Q: What does r2SCAN meta-GGA give for an O atom (bonded to 2 In and 1 Ga; 2.53 Å from the defect) at interstitial H (charge -1; as a hydroxyl; nearest metals Ga at 2.3 Å, Ga at 2.7 Å, Ga at 2.7 Å, Ga at 2.7 Å and In at 2.8 Å) in indium gallium oxide (amorphous, 1 In per 5 Ga) (remark: not checked against measurements; a learned potential made the glass; metals trap two of the electrons, and in HSE06 such forms are almost never as stable as charge +1; includes a lasting rearrangement of the glass; without the cell's charged background, about 0.2 eV higher per unit of positive charge; with the core hole its sign may differ)?
A: The initial-state O 1s core-level shift (CLS) from the mean O binding energy in the defect-free film is -0.32 eV and the initial-state O 1s core-level shift (CLS) from the same atom's binding energy in the pristine structure is 0.21 eV.

Task: estimate the transition-state theory on RPBE//r²SCAN+rVV10 result for the ligand transfer F* + CF3COOH → CF3COO* + HF, which hands CF3COO to a top Si atom (originally bonded to 3 O and 1 F) on F-covered α-cristobalite SiO₂(101), 4.9 F per nm² (1.63 nm² cell) (remark: r2SCAN+rVV10 missed its lab check on barriers).
Answer: log10 of the pseudo-first-order rate constant in s⁻¹ per free site, from the gas at 1 Torr and 150 °C -17.8, log10 of the pseudo-first-order rate constant in s⁻¹ per free site, from the gas at 1 Torr and 250 °C -14.4 and log10 of the pseudo-first-order rate constant in s⁻¹ per free site, from the gas at 1 Torr and 350 °C -12.1

Q: What does rev-vdW-DF2 give for the band of the symmetric N-C stretch of CH3 bonded to N (mixed with the rock of CH3 bonded to N; one mode per cell) at the reacting site after the step SiMe3(NMe2) → SiMe3* + NMe2* on uncovered (111) face of aluminum (1.1 nm² cell) (remark: the product may have lower forms)?
A: The mean internuclear distance r of the bonds taking part in the stretch is 1.452 Å.

Task: estimate the harmonic transition-state theory on r²SCAN+rVV10//rev-vdW-DF2 result for the reaction Al(N(CH3)3)* → Al* + N(CH3)3* on Al-terminated D023-ZrAl3(110) (remark: the same calculation in rev-vdW-DF2 missed its lab check on barriers).
Answer: decadic logarithm of the forward rate coefficient in s⁻¹ at 200 °C 7.6, decadic logarithm of the forward rate coefficient in s⁻¹ at 300 °C 8.6, decadic logarithm of the forward rate coefficient in s⁻¹ at 400 °C 9.3 and log10 of the backward rate constant in site⁻¹ s⁻¹ at 300 °C and unit coverages 6.3

Task: estimate the r2SCAN meta-GGA result for a Na-for-Al substitution (Na_Al) in alpha-Al₂O₃ (net spin 2 μB at charge +2 and 3 μB at charge +1, in a metastable form at charge +1) (remark: the spin is unsure; one charge would lose its carrier to a band).
Answer: mass-weighted displacement ΔQ between charge states +2 and +1 3.53 amu^½ Å and maximum ionic displacement between the +2 and +1 charge states 0.45 Å

Task: estimate the r2SCAN meta-GGA result for the Mn interstitial (Mnᵢ) in WO₃ (P2₁/c, no. 14) (remark: this charge state isn't settled).
Answer: nearest-neighbour distance dNN of Mn (neighbour: O), charge +7 1.65 Å

Task: estimate the r²SCAN on HSE06 geometries result for a Mg-for-Si substitution complexed with a Ti-for-Si substitution (Mg_Si–Ti_Si) in 4H-SiC (4H polytype, charge -1, spin 1/2, on the quasi-cubic site of Si and the quasi-cubic site of Si, about C1 symmetry, nucleus: Si with 4 C at 1.85 to 1.89 Å, 1.85 Å from the atom with the most spin, mean of 2 alike) (remark: the isotropic part lacks core polarization).
Answer: isotropic HFCC of ²⁹Si 26.1 MHz and axial component b of the ²⁹Si hyperfine tensor (A∥ = a + 2b) 0.50 MHz

Q: What does ωB97M-V//ωB97X-D3(BJ) give for the gas-phase oxidative addition Mo(C6H6)(CO)2 + HCl → MoH(C6H6)Cl(CO)2?
A: The ratio of the Eckart tunneling-corrected to the uncorrected rate constant for the highest TS at 100 °C is 1, the ratio of the Eckart tunneling-corrected to the uncorrected rate constant for the highest TS at 200 °C is 1, the ratio of the Eckart tunneling-corrected to the uncorrected rate constant for the highest TS at 300 °C is 1 and the ratio of the Eckart tunneling-corrected to the uncorrected rate constant for the highest TS at 400 °C is 1.

Q: What does CCSD(T)//ωB97X-D3(BJ) give for gaseous ZnMe(SiCl3) (name: methyl(trichlorosilyl)zinc) (remark: not checked against measurements)?
A: The vertical ionization potential is 9.55 eV, the adiabatic ionization energy is 8.97 eV, the adiabatic electron affinity is 0.64 eV and the anion vertical electron detachment energy (VEDE) is 1.60 eV.

Task: estimate the DD-PBE0 on HSE06 geometries result for Pd on Ti's site in tetragonal SrTiO3 (I4/mcm) (charge -2, spin 1, about Ci symmetry, nucleus: Pd with 6 O at 2.12 Å, part of the defect and with the most spin) (remark: transition-metal guests' couplings missed their lab check; some of the distortion may be the host's own; the orbital term is left out, and may be large).
Answer: b(¹⁰⁵Pd) [A∥ = a + 2b] -0.87 MHz

Task: estimate the HSE06 hybrid DFT result for a Zn-for-Al substitution complexed with a Zn-for-Al substitution (Zn_Al–Zn_Al) in AlN (in its lowest form at each charge) (remark: the spin is unsure; its two charges lie on unlike sites or axes; not checked against measurements).
Answer: thermodynamic transition level ε(+1/0) relative to the valence band maximum at a hydrostatic volumetric strain of -1.5% 0.297 eV, thermodynamic transition level ε(+1/0) relative to the valence band maximum at a hydrostatic volumetric strain of +1.5% 0.286 eV, ε(+1/0) − E_VBM at -2% biaxial (001) strain 0.502 eV, ε(+1/0) − E_VBM at +2% biaxial (001) strain 0.048 eV, (+1/0) charge transition level above the VBM at -1% strain under uniaxial stress along [100], most favorable defect orientation 0.394 eV and (+1/0) charge transition level above the VBM at +1% strain under uniaxial stress along [100], most favorable defect orientation 0.268 eV

Q: What does r2SCAN meta-GGA give for an O atom (bonded to 2 Ga; 1.59 Å from the defect) at interstitial H (charge -1; as a hydroxyl; nearest metals Zn at 2.5 Å, Ga at 2.5 Å, Zn at 2.5 Å, Ga at 2.6 Å and Ga at 3.0 Å) in amorphous Ga-Zn oxide (Ga:Zn = 1:1) (remark: such values missed their lab check; a learned potential made the glass; metals trap two of the electrons; includes a lasting rearrangement of the glass)?
A: The oxygen-17 quadrupolar coupling C_Q is -5.30 MHz and the quadrupolar asymmetry parameter ηQ is 0.88.

Task: estimate the RPBE on rescaled rev-vdW-DF2 geometries result for subsurface S interstitial in Pd(111) (1.7 S atoms/nm², most stable site up to 2.15 Å deep) (remark: the same calculation in rev-vdW-DF2 missed its lab check on pure metals; a host atom moved far off its site).
Answer: energy change on absorbing S from H₂S(g) and releasing H₂(g) (negative if energetically favourable) -0.22 eV and ΔE relative to on-surface S 1.14 eV

Q: What does HSE06 on r²SCAN geometries give for an O atom (bonded to 1 In, 2 Ga and 1 Zn at 1.86 to 2.33 Å) in non-crystalline In–Ga–Zn oxide with [In]:[Ga]:[Zn] = 2:3:1 (defect-free, quenched sample 7) (remark: such values missed their lab check; a learned potential made the glass)?
A: The oxygen-17 quadrupolar coupling C_Q is -3.14 MHz.

Q: What does LAK ΔSCF on r²SCAN geometries give for an O atom (neighbours Ga at 1.86 Å (which has 5 O), Ga at 2.01 Å (5 O), In at 2.11 Å (5 O); H at 2.21 Å; 2.21 Å from the defect) at an O vacancy with one H 2.6 Å away (charge -1; as H on metal; the missing O was bonded to 1 In, 1 Ga and 1 Zn; the metals nearest to the vacant site are In at 1.5 Å, Ga at 1.6 Å, Ga at 2.6 Å, Ga at 3.5 Å and Ga at 3.6 Å) in InGaZnO₄ with an amorphous structure (remark: not checked against measurements; a learned potential made the glass; the structure isn't a minimum in HSE06; metals trap two of the electrons, and in HSE06 such forms are almost never as stable as charge +1; without the cell's charged background, about 0.2 eV higher per unit of positive charge)?
A: The EB(O 1s) − ⟨EB(O 1s, defect-free film)⟩ is -0.95 eV.

Q: What does rev-vdW-DF2 give for the cyclic adsorbate cyclo[CH₂CH₂CH₂CH₂CH₂CH₂] on an Ir(100) slab (remark: this method missed its lab check)?
A: The chemisorption or physisorption energy (negative if bound) is -0.73 eV and the ΔE_form (ref. CH₄(g) and H₂(g)) is 3.08 eV.